First-principles data

We ran r²SCAN on HSE06 geometries on a substitutional niobium impurity at the silicon site (Nb<sub>Si</sub>) in α-quartz SiO<sub>2</sub> (charge 0, spin 1/2, about C2 symmetry, nucleus: Si with 4 O at 1.60 to 1.62 Å, 3.22 Å from the atom with the most spin, mean of 2 alike) (remark: the isotropic part lacks core polarization) and found that its A<sub>iso</sub>(²⁹Si) is -14.7 MHz and its ²⁹Si anisotropic HFCC A<sub>aniso</sub> (A∥ = A<sub>iso</sub> + 2A_aniso) is -1.09 MHz.

When Sb on Si's site next to a vacancy of Si in diamond cubic Si (Fd-3m) (charge 0, spin 1/2, about Cs symmetry, nucleus: Si with 3 Si at 2.34 to 2.35 Å and 1 Sb at 2.59 Å, 6.02 Å from the atom with the most spin) is calculated with HSE06 (remark: the ground state is unsure; the isotropic part lacks core polarization), the A<sub>iso</sub>(²⁹Si) is -16.6 MHz and the ²⁹Si anisotropic HFCC A<sub>aniso</sub> (A∥ = A<sub>iso</sub> + 2A_aniso) is -4.99 MHz.

When a complex of the hydrogen interstitial and the oxygen interstitial (H<sub>i</sub>–O<sub>i</sub>) in zinc-blende SiGe (an ordered alloy, charge 0, spin 1/2, about Cs symmetry, nucleus: Si with 1 H at 1.52 Å, 1 O at 1.63 Å and 2 Ge at 2.35 Å, 3.13 Å from the atom with the most spin) is calculated with PBEsol on HSE06 geometries (remark: this charge is never the stable one; rough, as it's sensitive to the k-mesh; the isotropic part lacks core polarization), the A<sub>iso</sub>(²⁹Si) is -22.7 MHz and the ²⁹Si anisotropic HFCC A<sub>aniso</sub> (A∥ = A<sub>iso</sub> + 2A_aniso) is -1.81 MHz.

We ran PBEsol on HSE06 geometries on a substitutional magnesium impurity at the silicon site (Mg<sub>Si</sub>) in β-Si<sub>3</sub>N<sub>4</sub> (charge -1, spin 1/2, about Cs symmetry, nucleus: Si with 4 N at 1.73 Å, 4.17 Å from the atom with the most spin, mean of 2 alike) (remark: the isotropic part lacks core polarization) and found that its A<sub>iso</sub>(²⁹Si) is 1.33 MHz and its ²⁹Si anisotropic HFCC A<sub>aniso</sub> (A∥ = A<sub>iso</sub> + 2A_aniso) is -0.15 MHz.